{"formula": "scandium trialuminide", "sg": "Pm-3m", "case": "Hf dopant on a Sc site", "xc": "r²SCAN", "Bader charge on Hf [e]": 0.75, "local magnetic moment on Hf [μ_B]": 0.0, "Ω_rel [Å³]": -2.0, "shortest hafnium-aluminum distance [Å]": 2.89}
{"formula": "am-InGaZnO4", "case": "In atom (neighbours O at 2.06, 2.10, 2.10, 2.18 and 2.21 Å; nearest metal In at 3.17 Å; 4.57 Å from the defect) at an O vacancy (charge +1; the missing O was bonded to 2 In and 1 Ga; nearest metals In at 1.9 Å, In at 2.0 Å, Ga at 2.6 Å, Ga at 2.7 Å and In at 3.5 Å)", "xc": "r²SCAN", "remark": "not checked against measurements; a learned potential made the glass; this method's Ga and In couplings were 30 to 70% too small in two measured radicals; the isotropic part lacks core polarization", "¹¹⁵In Fermi contact hyperfine coupling [MHz]": 31.0, "principal value of A(¹¹⁵In) with the smallest magnitude [MHz]": 30.2, "¹¹⁵In A-tensor principal value (middle by absolute value) [MHz]": 30.4, "¹¹⁵In hyperfine interaction along the principal axis of strongest coupling [MHz]": 32.3}
{"formula": "second intermediate in the aqueous cleavage of the Si-O bond of Si(OH)3-OSi(OH)3 (a cluster model of SiO2) by HF with acetic acid", "case": "3 further explicit waters, etchant at 1 mol/L, its parts already together, associative path; at this point: adduct", "xc": "B3LYP-D4/C-PCM", "length of the Si–O bond to the leaving group [Å]": 1.889, "Si–F bond distance (new bond) [Å]": 1.688, "entering group–reaction centre–leaving group bond angle [deg]": 178}
{"formula": "PdTl2", "sg": "I4/mcm", "case": "r2SCAN structure", "xc": "r²SCAN+SOC + Boltzmann transport with a constant mean free path", "remark": "the same calculation in r2SCAN missed its lab check; the mean Hall coefficient's sign depends on the scattering that is assumed", "ordinary R_H at 295 K (H ∥ a, low-field limit, negative if electron-like) [×10⁻¹⁰ m³/C]": -1.52, "ordinary Hall resistivity per unit field ρ_H/B at 295 K for weak B along c (negative for electron-like conduction) [×10⁻¹⁰ m³/C]": -1.69, "orientationally averaged weak-field ordinary Hall coefficient at 295 K [×10⁻¹⁰ m³/C]": -1.57}
{"formula": "uncovered Ru(0001) compared with a SiOCH surrogate, methylated amorphous SiO2 carrying 2.8 Si-bound CH3 and 1.4 OH per nm²", "case": "initial uptake of RuO4 after the inhibitor thiophene (100 Pa; a full layer wherever it stays), at 10 Pa precursor", "xc": "transition-state theory on rev-vdW-DF2//r²SCAN+rVV10 (no better than guessing on published processes)", "remark": "this method missed its lab check on sticking probabilities; first steps on ideal surfaces, not a film's selectivity; one patch of a glass that a learned potential made; the slab may have a lower form; this approach missed its lab check on selectivity; uptake on Ru(0001) may be too high; uptake on SiOCH may be too low", "orders of magnitude by which uptake on Ru(0001) is faster than on SiOCH at 150 °C": 13.8, "orders of magnitude by which uptake on Ru(0001) is faster than on SiOCH at 250 °C": 11.9, "orders of magnitude by which uptake on Ru(0001) is faster than on SiOCH at 350 °C": 10.6}
{"formula": "SiO* → O* + Si* on Al-terminated γ-TiAl(110)", "xc": "RPBE//rev-vdW-DF2", "remark": "the saddle has no imaginary mode on a rigid slab", "activation energy from the adsorbed reactant [eV]": 0.03, "apparent activation energy relative to the gas-phase reactant [eV]": -2.25}
{"formula": "Ge4 Lu3", "sg": "Cmcm", "case": "r2SCAN-optimized geometry with lattice parameters a < b < c", "xc": "HSE", "areal ballistic conductance for transport normal to the (001) plane [×10¹⁵ S/m²]": 0.291, "areal ballistic conductance for transport normal to the (100) plane [×10¹⁵ S/m²]": 0.317, "areal ballistic conductance for transport normal to the (010) plane [×10¹⁵ S/m²]": 0.246, "areal ballistic conductance for transport normal to the (110) plane [×10¹⁵ S/m²]": 0.310, "areal ballistic conductance for transport normal to the (101) plane [×10¹⁵ S/m²]": 0.315, "areal ballistic conductance for transport normal to the (011) plane [×10¹⁵ S/m²]": 0.249}
{"formula": "gas-phase reaction InBr3(NH3) → InBr3 + NH3", "xc": "PBE0-D3(BJ)", "r(In-N), leaving ligand, reactant geometry [Å]": 2.295, "total Wiberg-Mayer bond order to the leaving ligand": 0.38, "relaxed bond force constant k_relaxed for the bond that dissociates [N/m]": 95, "q_Bader(leaving ligand) in the reactant [e]": 0.14, "vertical electronic dissociation energy (unrelaxed fragments) [kJ mol⁻¹]": 132}
{"formula": "2H-phase MoSe2 (P63/mmc) with 2% Nb-for-Mo substitution (dopant concentration 3.2×10²⁰ cm⁻³)", "case": "layered crystal in bulk form, neutral dopant superlattice, r2SCAN+rVV10 cell parameters of the undoped host, SOC excluded", "xc": "LAK on r²SCAN+rVV10 geometries", "remark": "not checked against measurements", "E_VBM − E_F [eV]": 0.163, "E_C − E_F [eV]": 1.202}
{"formula": "the gas-phase dissociative electron attachment e⁻ + AlCl(NMe3) → Al(NMe3) + Cl⁻", "xc": "CCSD(T)//ωB97X-D3(BJ)", "remark": "not checked against measurements", "reaction threshold energy from thermochemistry at 0 K [eV]": 1.64}
{"formula": "gas-phase reaction InH3(NH2Me) → InH3 + MeNH2", "xc": "PBE0-D3(BJ)", "r(In-N), leaving ligand, reactant geometry [Å]": 2.373, "total Wiberg-Mayer bond order to the leaving ligand": 0.37, "relaxed bond force constant k_relaxed for the bond that dissociates [N/m]": 71, "q_Bader(leaving ligand) in the reactant [e]": 0.11, "vertical electronic dissociation energy (unrelaxed fragments) [kJ mol⁻¹]": 100}
{"formula": "F-decorated Σ3(111)/[1-10] coherent twin GB in fcc-Cu", "case": "solute coverage 1.51 atoms/nm²", "xc": "RPBE", "remark": "the same calculation in r2SCAN missed its lab check; the solute's site lies off the boundary plane", "ΔE_seg of the lowest-energy segregation site vs. the most stable bulk Cu site (negative = favourable) [eV]": 0.00}